DFT results

Q: What does HSE06 give for Sr3Pd4Sb4 (Pmmm, no. 47)?
A: The N(E) within ~0.4 eV of EF is 0.242 states/eV per atom.

Q: What does PBEsol give for Fe2Co5 (C2/m)?
A: The N(E) within ~0.4 eV of EF is 1.327 states/eV per atom, the spin polarisation in the vicinity of the Fermi level is -25.07 % and the highest spin magnetic moment among all atomic sites is 1.805 Bohr magnetons.

Q: What does LDA give for CaPtP (P-6m2, no. 187)?
A: The N(E) within ~0.4 eV of EF is 0.410 states/eV per atom.

Task: estimate the HSE06 result for the neutral gallium vacancy (V(Ga)) (next to 6 Ga, 4 Hf and 2 Mo) in Hf2MoGa5 (I4/mmm, no. 139) (32-atom cell).
Answer: N(E) within ~0.4 eV of EF 0.379 states/eV per atom

Task: estimate the HISS+SOC result for a neutral H interstitial in ZrTa2C3 (C2/c) (36-atom cell).
Answer: N(E) within ~0.4 eV of EF 0.211 states/eV per atom

Task: estimate the HSE06 result for lanthanum replacing calcium (La(Ca)) (site 1 of 2) in Ca2Al3Si4 (P21, no. 4) (1 in 8).
Answer: N(E) within ~0.4 eV of EF 0.299 states/eV per atom

Q: What does HSE06 give for rutile vanadium dioxide (P42/mnm, no. 136)?
A: The N(E) within ~0.4 eV of EF is 0.028 states/eV per atom, the spin polarisation in the vicinity of the Fermi level is 99.92 % and the highest spin magnetic moment among all atomic sites is 0.891 Bohr magnetons.

Task: estimate the r2SCAN+SOC result for sodium replacing vanadium (Na(V)) (7-fold site) in V5S4 (I4/m, no. 87) (1 in 15) (remark: doubtful: the average over energy may be far from the value at the Fermi level itself, and can even change the other way).
Answer: N(E) within ~0.4 eV of EF 0.577 states/eV per atom

Q: What does r2SCAN give for platinum replacing osmium (Pt(Os)) in cubic Laves phase ThOs2 (1 in 16)?
A: The N(E) within ~0.4 eV of EF is 0.907 states/eV per atom.

Q: What does BEEF-vdW give for NiPdPt2Bi4 (P2/m, no. 10)?
A: The N(E) within ~0.4 eV of EF is 0.523 states/eV per atom.

Task: estimate the MVS result for a neutral lanthanum-on-rhodium antisite defect (La(Rh)) in La4Rh (I41/amd, no. 141) (30-atom cell).
Answer: N(E) within ~0.4 eV of EF 1.155 states/eV per atom

Q: What does r2SCAN+SOC give for molybdenum replacing titanium (Mo(Ti)) (site 2 of 3) in TiTaC2 (R-3m, no. 166) (25% Mo)?
A: The N(E) within ~0.4 eV of EF is 0.313 states/eV per atom.

Q: What does BEEF-vdW give for a neutral titanium-on-tellurium antisite defect (Ti(Te)) (site 2 of 4) in Hf3TiSe4Te4 (P3m1, no. 156) (36-atom cell)?
A: The N(E) within ~0.4 eV of EF is 0.502 states/eV per atom.

Q: What does PBEsol give for the neutral cobalt vacancy (V(Co)) (next to 8 Co, 1 Nb, 1 Ta and 2 Ti) in TiTaNbCo9 (Amm2, no. 38) (24-atom cell)?
A: The N(E) within ~0.4 eV of EF is 1.267 states/eV per atom.

Task: estimate the r2SCAN+SOC result for lead replacing aluminum (Pb(Al)) in NiCuZnAl (P4mm, no. 99) (1 in 8).
Answer: N(E) within ~0.4 eV of EF 0.341 states/eV per atom

Q: What does r2SCAN+D3(BJ) give for arsenic replacing germanium (As(Ge)) (site 2 of 7) in SnGe11 (R3, no. 146) (1 in 44)?
A: The N(E) within ~0.4 eV of EF is 0.145 states/eV per atom.